Zn16CO15 (Cm) by B3LYP -> average volume per atom 12 Å³/atom
Zn2NBr (Pna21) by r²SCAN+rVV10 -> bulk elastic modulus 56 GPa
tetragonal RuCu2Zn5 (I4/mmm), (116) surface plane by r²SCAN -> surface energy σ 1.5 J/m^2
cubic Mg26HgSe27 (Fm-3m) by r²SCANh -> average volume per atom 21 Å³/atom
TaRuP (Pnma) by r²SCAN -> average volume per atom 14 Å³/atom
pyrite-type CdS2 by HSE06 -> formation energy from the elements -0.4 eV per atom
rhombohedral Mg3MoO6 (R-3) by r²SCAN+U -> net magnetization 0.0 μB per atom
monoclinic MnGa2I8 (C2/m) by r²SCAN+U+rVV10 -> formation energy from the elements -0.6 eV per atom
olivine-type Er2ZnS4 by r²SCAN -> shear modulus of elasticity 32 GPa, Young's modulus 84 GPa
hexagonal ZrO, (21-30) surface plane by r²SCAN -> surface energy σ 2.0 J/m^2
monoclinic NaV3O8 (P2_1/m) by HSE06 -> computed E_gap 3.0 eV
Ca2Ta2O7 (Fd-3m), (111) surface by r²SCAN -> surface energy σ 1.6 J/m^2